Crystal, Space group, Functional, Remark, Result
Hf-V compound HfV, "P-6m2, hexagonal", PET-OMat-S (machine-learned potential), -, stiffness matrix element C44 16.77 GPa; Voigt-Reuss-Hill Poisson ratio ν_VRH 0.465
Mo-Co-Ni compound MoCo8Ni, "P3m1, trigonal", PET-OMat-S (machine-learned potential), -, stiffness matrix element C44 80.45 GPa
scandium gallium oxide (ScGaO3), "R32, rhombohedral", MACE-MPA-0 (machine-learned potential), -, stiffness matrix element C44 68.35 GPa
BaCOTi, "P3m1, trigonal", SevenNet-0 (machine-learned potential), doubtful: it relaxed to a cell whose proportions differ from the given one's by over 8%, stiffness matrix element C44 28.08 GPa; Voigt-Reuss-Hill Poisson ratio ν_VRH 0.369; longitudinal wave velocity of the polycrystalline aggregate 4.983 km s⁻¹; isotropic aggregate V_S 2.272 km s⁻¹; θ_D from elastic constants 288.1 K